formula  system  method  remark  result
V_O defect in the interface region of SiO$_{2}$ on Si(001)  0.0 Å into the Si from interface 1, total charge 0, reaction: Si-Si + H2O → Si-OH + H-Si  r²SCAN  one path at one site in one model; may include a change elsewhere in the stack; an end point may not be fully relaxed; not checked against measurements  energy of the initial state with respect to the neutral site plus free H$_{2}$O -0.09 eV; E$_{TS}$ relative to neutral site + H$_{2}$O(g) 2.05 eV; final-state energy on the reaction path, measured from the unreacted neutral site and isolated H$_{2}$O -0.26 eV
O vacancy near the interface in HfO$_{2}$/SiO$_{2}$/Si(001)  0.3 Å into the Si from interface 1, the upper (001) face of Si against SiO2, total charge 0, reaction: Si-Si + H2O → Si-OH + H-Si  HSE  one path at one site in one model; not checked against measurements  energy of the initial state with respect to the neutral site plus free H$_{2}$O -1.45 eV; E$_{TS}$ relative to neutral site + H$_{2}$O(g) 1.87 eV; final-state energy on the reaction path, measured from the unreacted neutral site and isolated H$_{2}$O 0.23 eV
an O vacancy near the interface of orthorhombic Hf0.5Zr0.5O2(100) on amorphous SiO2  1.8 Å into the amorphous SiO2 from interface 1, total charge 0, reaction: Si-Si + H2O → Si-OH + H-Si  RPBE  one path at one site in one model; the bonds that change differ from those named; not checked against measurements  energy of the initial state with respect to the neutral site plus free H$_{2}$O 0.04 eV; E$_{TS}$ relative to neutral site + H$_{2}$O(g) 2.26 eV; final-state energy on the reaction path, measured from the unreacted neutral site and isolated H$_{2}$O 0.81 eV
oxygen monovacancy in the near-interface region of nitrogen-incorporated SiO$_{2}$ on the 4H-SiC polar faces  0.4 Å into the amorphous SiO2 from interface 1, the Si face, (0001), of 4H-SiC against nitrided SiO2, total charge 0, reaction: Si-Si + H2O → Si-OH + H-Si  HSE  one path at one site in one model; may include a change elsewhere in the stack; not checked against measurements  energy of the initial state with respect to the neutral site plus free H$_{2}$O -0.04 eV; E$_{TS}$ relative to neutral site + H$_{2}$O(g) 0.97 eV; final-state energy on the reaction path, measured from the unreacted neutral site and isolated H$_{2}$O -0.87 eV
an O vacancy near the interface of amorphous SiO2 on amorphous InGaZnO4 (model 2)  5.4 Å into the amorphous SiO2 from interface 1, total charge 0, reaction: Si-Si + H2O → Si-OH + H-Si  HSE  one path at one site in one model; may include a change elsewhere in the stack; not checked against measurements  energy of the initial state with respect to the neutral site plus free H$_{2}$O -0.34 eV; E$_{TS}$ relative to neutral site + H$_{2}$O(g) 2.13 eV; final-state energy on the reaction path, measured from the unreacted neutral site and isolated H$_{2}$O -0.32 eV
an O vacancy near the interface of GeO2 on Ge(001)  0.6 Å into the amorphous GeO2 from interface 1, total charge 0, reaction: Ge-Ge + H2O → Ge-OH + H-Ge  HSE  one path at one site in one model; an end point may not be fully relaxed; may include a change elsewhere in the stack; not checked against measurements  energy of the initial state with respect to the neutral site plus free H$_{2}$O 0.25 eV; E$_{TS}$ relative to neutral site + H$_{2}$O(g) 0.68 eV; final-state energy on the reaction path, measured from the unreacted neutral site and isolated H$_{2}$O -0.30 eV
regular network Al-O bond near the interface of a-InGaZn$_{4}$O$_{7}$ with an a-Al$_{2}$O$_{3}$ overlayer  2.9 Å into the amorphous Al2O3 from interface 1, total charge 0, reaction: Al-O + H2O → Al-OH + H-O  RPBE  one path at one site in one model; the bonds that change differ from those named; not checked against measurements  energy of the initial state with respect to the neutral site plus free H$_{2}$O 1.37 eV; final-state energy on the reaction path, measured from the unreacted neutral site and isolated H$_{2}$O 1.96 eV
a regular Si-N bond near the interface of Si3N4 on Si(001)  0.5 Å into the Si from interface 1, total charge 0, reaction: Si-N + H2O → Si-OH + H-N  r2SCAN+rVV10  one path at one site in one model; the start is hardly a minimum; not checked against measurements  energy of the initial state with respect to the neutral site plus free H$_{2}$O 0.41 eV
O vacancy near the interface of m-HfO$_{2}$(001) on a-SiO$_{2}$  6.0 Å into the amorphous SiO2 from interface 1, total charge 0, reaction: Si-Si + H2O → Si-OH + H-Si  r2SCAN+rVV10  one path at one site in one model; may include a change elsewhere in the stack; not checked against measurements  energy of the initial state with respect to the neutral site plus free H$_{2}$O -0.43 eV; E$_{TS}$ relative to neutral site + H$_{2}$O(g) 1.37 eV; final-state energy on the reaction path, measured from the unreacted neutral site and isolated H$_{2}$O -1.08 eV
regular network Zn-O bond near the interface of a-InGa$_{3}$Zn$_{2}$O$_{8}$ with an a-Al$_{2}$O$_{3}$ overlayer  1.6 Å into the amorphous InGa3Zn2O8 from interface 1, total charge 0, reaction: Zn-O + H2O → Zn-OH + H-O  r²SCAN  one path at one site in one model; the bonds that change differ from those named; not checked against measurements  energy of the initial state with respect to the neutral site plus free H$_{2}$O -0.56 eV; E$_{TS}$ relative to neutral site + H$_{2}$O(g) 0.24 eV; final-state energy on the reaction path, measured from the unreacted neutral site and isolated H$_{2}$O -0.26 eV